First-principles data

DFT (PBEsol) gives Sr2SeTe [R-3m] a highest zone-centre vibration of the computed cell of 156.9 cm⁻¹.
HISS predicts that Ni$_3$PtAl$_8$ [No. 221] (remark: doubtful) has a highest zone-centre vibration of the computed cell of 371.7 cm⁻¹.
hybrid DFT (HSE06) gives nickel(II) oxide [No. 166] (uniaxial strain ε = -1.5% along [11-20]) a highest zone-centre vibration of the computed cell of 559.6 cm⁻¹, a largest spin moment on one atom of 1.698 μB, an energy relative to the unstrained cell of 1.789 meV/atom and a uniaxial stress, positive in tension of -4.107 GPa. When unstrained NiO (rhombohedral, R-3m) is measured, the ordered moment is 2 μB (for Ni, neutron diffraction).
DFT (PBEsol) predicts that PbF2 [Fm-3m] has a highest zone-centre vibration of the computed cell of 325.7 cm⁻¹.
DFT (LDA) predicts that ordered Sr$_2$Sb$_{0.5}$As$_{0.5}$ [No. 63] has a highest zone-centre vibration of the computed cell of 169.6 cm⁻¹.
DFT (r2SCAN) predicts that B2AsP [Cm] has a highest zone-centre vibration of the computed cell of 772.6 cm⁻¹ and an energy of mixing from BAs and BP in the P63mc structure of 15.34 meV/atom.
DFT (r2SCAN) gives ordered Si$_{0.25}$Ge$_{0.75}$ [No. 44] a highest zone-centre vibration of the computed cell of 398.8 cm⁻¹ and an energy of mixing from Si and Ge in the P63/mmc structure of 7.288 meV/atom.
hybrid DFT (HSE06) predicts that KNa$_2$TlBr$_2$Cl$_2$ [No. 10] has a highest zone-centre vibration of the computed cell of 176.5 cm⁻¹ and an energy of mixing from KNa2TlCl4 and KNa2TlBr4 in the P2/m structure of 10.41 meV/atom.
rVV10 gives silicon diselenide [No. 14] a highest zone-centre vibration of the computed cell of 447.0 cm⁻¹.
hybrid DFT (HSE06) predicts that ordered K$_2$Sn$_{0.5}$Ge$_{0.5}$SeTe [No. 6] has a highest zone-centre vibration of the computed cell of 252.8 cm⁻¹ and an energy of mixing from K2SnSeTe and K2GeSeTe in the P21/m structure of -1.272 meV/atom.
SevenNet-l3i5+D3(BJ) (machine-learned potential) predicts that lanthanum bromide [No. 63] has a highest zone-centre vibration of the computed cell of 157.5 cm⁻¹.
DFT (r2SCAN) gives Rb2MnF4 [I4/mmm] a highest zone-centre vibration of the computed cell of 469.9 cm⁻¹.